DFT results

At the r²SCAN+rVV10 level, amorphous InGaZnO4 with OH (rearranged, 1.7 HF adsorbed per nm²) (surface unit cell of 1.16 nm²) (remark: a rebuilt layer, which a real surface needn't reach; from a provisional projection; one patch of a glass that a learned potential made) shows a mean ICOHP in the starting surface of the gallium–oxygen back bonds that remain intact, surface Ga subsequently bonded to 1 added F of -6.09 eV and a mean ICOHP of remaining gallium–oxygen back bonds after the modification at surface Ga attached to 1 added F of -5.32 eV.